Calculated properties

Formula; Space group; System; Theory; Remark; Result
MgO6Ti3; R-3; -; HSE; -; "theoretical direct band gap 1.502 eV; hole conductivity effective mass (directional harmonic mean) 2.364 m₀"
Co3Ni3V; P63/m; -; r²SCAN; doubtful; cell volume per atom 11 A^3/atom
HgB2SnO6; R-3; -; SevenNet-l3i5 (machine-learned potential); -; "Voigt–Reuss–Hill shear modulus 29.12 GPa; Hill-averaged Young's modulus 80.84 GPa; stiffness matrix element C11 229.7 GPa; stiffness matrix element C12 116.0 GPa; stiffness matrix element C13 84.35 GPa; stiffness matrix element C33 126.1 GPa"
Cd2MgS3; Immm; -; GGA-PBEsol; -; theoretical direct band gap 0.659 eV
Ni2PdSe2; C2/m; V_Ni^{×}, 40-atom cell; r2SCAN+rVV10; -; DOS near EF (about ±0.4 eV) 0.706 states/eV per atom
Fe4Si4Y3; I-43m; Xe_i^{×}, 33-atom cell; HISS; -; DOS near EF (about ±0.4 eV) 0.358 states/eV per atom
Au2Cu5Pd4(001) surface; C2/m; 11.6 Å film; LDA; doubtful: it includes the strain energy of another functional's geometry; surface energy 2.1 J m⁻²
IrMoRe2Ta4; Pmmm; -; TPSS; doubtful: it includes the strain energy of another functional's geometry; formation energy referenced to the Pmmm phases of Ta4Mo3Ir and Ta4Re3Ir -17.90 meV atom⁻¹
C11b Cr2Al; I4/mmm; Ge substituting for Al, 1 in 9; r²SCAN; -; "a-axis lattice constant 2.930 angstrom; unit-cell edge length c 8.596 angstrom; ⟨dNN⟩ (dopant site, 14-fold coordination) 2.712 angstrom; volume change per atom -0.424 %"
CrMoN4Ta2; P-6m2; Sn_Cr, 1 in 4; HSE; -; DOS near EF (about ±0.4 eV) 0.254 states/eV per atom
Ga2In2S5Se(100) surface; C2; 18.6 Å film; GGA-PBEsol; doubtful: the cells may differ in a second way, such as a distortion that only some of them made, so their differences needn't come from the stated change; electron affinity (EA) 5.1 eV
Ge2NbRu3(110) surface; P4/mmm; 6.3 Å film; r²SCAN; -; surface energy 1.6 J m⁻²
Ba2Bi2NiO12Te2; R-3; -; GGA-PBEsol; -; net magnetic moment μ 0.1 μB per atom
CuInMg2S4; I-42m; -; r²SCAN; -; electron effective mass 0.23 m₀
Br2Cl2Hf; P2/c; Bi_Hf, 1 in 6; r2SCAN+rVV10; doubtful: it includes the strain energy of another functional's geometry; energy of substitution 5.9 eV
MnSnSr; P4/nmm; Sn_i^{×}, 24-atom cell; GGA-PBEsol; -; "net spin magnetisation per cell 0.039 μB; maximum local spin moment 3.655 μB"
S3ScZr; P-6c2; -; LDA; -; DOS near EF (about ±0.4 eV) 0.292 states/eV per atom
CrRh4(110) surface; I4/m; 8.4 Å film; GGA-PBEsol; -; "DOS near EF (about ±0.2 eV) 1.516 states/eV per atom; DOS spin polarization near EF 18.90 %; maximum local spin moment 1.471 μB"
AgGaO4Zn2; I-42m; V_Ag^{×}, 32-atom cell, from the pure elements; r²SCAN; -; ΔEf 1.2 eV
NiCr2TiO6; R3; neutral Ti-on-Cr antisite (site 1 of 2), 40-atom cell, from the pure elements; r²SCAN; -; ΔEf -1.9 eV
V5Mo2; C2/m; (100) surface, 9.0 Å film; LDA; -; DOS near EF (about ±0.2 eV) 1.053 states/eV per atom
paraguanajuatite (Bi2Se3); -; Gd_Bi, 1 in 14; r2SCAN+D3(BJ); -; "net spin magnetisation per cell 7 μB; maximum local spin moment 7.025 μB"
Nb2IrPd; -; (110) film, about 8 Å thick, with V for the outermost Nb; HSE; -; electron work function 4.4 eV
CoHf2Ni3Si4; P-4m2; -; r²SCAN; -; "stiffness matrix element C13 149.3 GPa; stiffness matrix element C33 314.6 GPa; stiffness matrix element C44 107.6 GPa; maximum local spin moment 0.893 μB; VRH Poisson's ratio 0.287"
Sr2OTe; Cmcm; Br substituting for Te, 1 in 8; TM; doubtful: it includes the strain energy of another functional's geometry; energy of substitution 0.3 eV
CaGa2Ni2; I4/mmm; -; HSE; -; DOS near EF (about ±0.4 eV) 0.428 states/eV per atom
GaInN4Sc2; Pmmm; V_Sc^{×}, 32-atom cell; GGA-PBEsol; doubtful: the moment doesn't fit the electron count, so bands are partly filled on this k-mesh; "net spin magnetisation per cell 1.589 μB; maximum local spin moment 0.214 μB"
Cu3Si; P63/mmc; -; r2SCAN+D4; -; DOS near EF (about ±0.2 eV) 0.253 states/eV per atom
Cd4GdLa3Pd8; R-3m; -; r²SCAN; doubtful: it includes the strain energy of another functional's geometry; E_form -0.7 eV atom⁻¹
AuCu4Zr; F-43m; -; HSEsol; -; DOS near EF (about ±0.4 eV) 0.348 states/eV per atom
Au4Mg2Sn; C2/m; V_Sn^{×}, 42-atom cell, from the pure elements; SevenNet-l3i5 (machine-learned potential); -; ΔEf 0.5 eV
Pt2PdB; Cmcm; (100) surface, 5.1 Å film; MACE-MPA-0 (machine-learned potential); -; surface energy 1.6 J m⁻²